Computed values

OH-terminated disordered RuO₂ layer on Ru(0001) at 3.8 OH/nm², modelling native ruthenium oxide, reaction HfCl4 → HfCl3* + Cl* at a full inhibitor layer of bis(dimethylamino)dimethylsilane (bound by SiMe2(NMe2)2 + H* → SiC4H12N* + C2H7N; 1.9 per nm²), less one molecule per cell,, surface cell area 1.57 nm²
functional: r2SCAN+rVV10
remark: one patch of a glass that a learned potential made
Bader atomic charge of the Ru atom taking part in the reaction, at the transition state: 1.21 e
Bader atomic charge of the O atom taking part in the reaction, at the transition state: -1.07 e
Bader atomic charge of the Hf atom taking part in the reaction, at the transition state: 2.55 e
Bader atomic charge of the Cl atom taking part in the reaction, at the transition state: -0.68 e